First-principles data

Task: estimate the r2SCAN ΔSCF result for a Ga atom (neighbours O at 1.85, 1.87 and 1.92 Å; H at 1.60 Å; nearest metal Ga at 2.97 Å; 1.6 Å from the defect) at interstitial H (charge -1; as H on metal; nearest metals Ga at 1.6 Å, Zn at 2.0 Å, Ga at 2.8 Å, In at 3.0 Å and Ga at 3.3 Å) in amorphous InGaZnO₄ (a-InGaZnO₄) (remark: not checked against measurements; a learned potential made the glass; usually not the lowest form at this charge; includes a lasting rearrangement of the glass; without the cell's charged background, about 0.2 eV higher per unit of positive charge).
Answer: core-level Ga 2p binding-energy shift (relative to its element's mean in the defect-free film) 0.02 eV